With r2SCAN with half a core hole, we obtain for an O atom (neighbours Zn at 1.96 Å (which has 4 O), Ga at 2.03 Å (5 O), In at 2.13 Å (5 O), In at 2.29 Å (6 O); 2.71 Å from the defect) at an O vacancy (charge +2; the missing O was bonded to 1 In, 1 Ga and 2 Zn; nearest metals Zn at 2.2 Å, Zn at 2.4 Å, In at 2.4 Å, Ga at 3.0 Å and In at 3.6 Å) in non-crystalline InGaZnO₄ (remark: such values missed their lab check; a learned potential made the glass; includes a lasting rearrangement of the glass) a chemical shift of the O K absorption edge onset vs. the same atom with the defect absent of 0.11 eV and an O K-edge XANES centroid shift (same atom, with defect minus without) of 0.20 eV.